Simulation summary

With DFT (r2SCAN), we obtain for cubic SnRhCoSc (F$\bar{4}$3m) a crystallographic density D$_{x}$ of 8.50 g/cc, an energy relative to competing phases of 15 meV/atom, an atomisation energy per atom of 5.03 eV per atom and a Fermi-level density of states of 0.28 per eV per atom.
With DFT (PBEsol), we obtain for hexagonal RuFe$_{3}$Sc$_{2}$ (P6$_{3}$/mmc) a compression modulus of 169 GPa.
With DFT (r2SCAN), we obtain for the (210) face of orthorhombic MoNaKO$_{4}$ (Pnma) a surface formation energy of 0.34 J/m2.
Calculations on NiCoScF7 (Pna21) with r2SCAN+U+rVV10 yield a highest magnetic moment on any atom of 2.64 Bohr magnetons, a saturation magnetic polarisation J$_{s}$ of 0.00 T and a FM stabilisation energy against the most favourable competing order of -9 meV per magnetic atom.
Calculations on cubic Co$_{4}$WNb (F$\bar{4}$3m) with DFT (r2SCAN) yield a highest magnetic moment on any atom of 1.79 Bohr magnetons, a saturation magnetic polarisation J$_{s}$ of 1.15 T, a Fermi-level spin polarization magnitude of 23 % and a FM stabilisation energy against the most favourable competing order of 88.7 meV per magnetic atom.
Calculations on tetragonal PaBiO$_{4}$ (I4$_{1}$/amd) with hybrid DFT (HSE06) yield a calculated lowest direct bandgap of 3.78 eV, a crystallographic density D$_{x}$ of 10.35 g/cc and an energy relative to competing phases of 20 meV/atom.
Calculations on the (10-10) surface of V6Sn2C (P-3m1) with DFT (PBEsol) yield an E$_{vac}$ − E$_{F}$ of 4.42 eV.
Calculations on Ba4Os3O12 (R-3m) with DFT (r2SCAN) yield a compression modulus of 121 GPa.
With DFT (r2SCAN), we obtain for V3Fe3Sn4 (P-3m1) (remark: the magnetic order is undecided) a net magnetic moment μ of 0.99 μ_B/atom.
With DFT (r2SCAN), we obtain for monoclinic Pd$_{4}$P (Pm) an E$_{form}$ of -0.41 eV per atom.
With PBEsol+DMFT at 600 K with a fixed double counting, we obtain for tetragonal Ti$_{2}$FeCoLa$_{4}$Ge$_{2}$N$_{6}$ (P$\bar{4}$m2) (double counting: fixed, bands: pbesol, kelvin: 600) a minimum of the magnetic-ion character at the VBM and at the CBM (DMFT, 0 if gapless or if the gap is set by a wide band) of 0.00 %.
Calculations on monoclinic Al$_{2}$Co$_{2}$S$_{5}$ (Pm) with r2SCAN+rVV10 yield a highest magnetic moment on any atom of 2.21 Bohr magnetons, a saturation magnetic polarisation J$_{s}$ of 0.00 T and a FM stabilisation energy against the most favourable competing order of -176 meV per magnetic atom.
With r2SCAN+U, we obtain for monoclinic Hf$_{2}$InFeO$_{6}$ (P2$_{1}$/c) a highest magnetic moment on any atom of 3.28 Bohr magnetons and a FM stabilisation energy against the most favourable competing order of -63 meV per magnetic atom.
With r2SCAN+U, we obtain for triclinic MoCoNi$_{2}$O$_{6}$ (P$\bar{1}$) a highest magnetic moment on any atom of 2.60 Bohr magnetons, a saturation magnetic polarisation J$_{s}$ of 0.00 T and a FM stabilisation energy against the most favourable competing order of -60.6 meV per magnetic atom.
With DFT (r2SCAN), we obtain for MnFeHfN3 (C2/m) a net magnetic moment μ of 0.00 μ_B/atom.
With DFT (r2SCAN), we obtain for monoclinic Ba$_{6}$Si (P2$_{1}$/m) an average volume per atom of 55.2 Å3/atom.